First-principles data

compound	space group	method	result
CsCuZrS₃	Cmcm	r2SCAN+rVV10	bulk modulus B 47 GPa
Zn₃Zr₂O₇	Cmc2₁	r2SCAN	net magnetization 0.00 μB/atom
YRu₄Sn₆	I4̄2m	r2SCAN	net magnetization 0.00 μB/atom
SrHf4N6	Cmcm	HSE06	theoretical smallest valence-to-conduction band separation at the same k-point 1.35 eV
Ca₃Au₂Bi₂	Cmmm	r2SCAN+rVV10	atomic volume 26.4 Å³/atom
(100)-oriented Ca₄Bi₆O₁₃ surface	Amm2	r2SCAN+rVV10	surface energy γ 0.66 J m-2
ilmenite magnesium metastannate	-	HSE06, with r2SCAN's spin-orbit correction	theoretical photodiode Eg 4.51 eV
BaSrZr₂O₆	I4mm	BSE on r2SCAN	linear dichroism in O K-edge XAS 1.56 Mb; redshift of the first oxygen K-edge peak from the conduction band onset by the Bethe-Salpeter equation 0.0 eV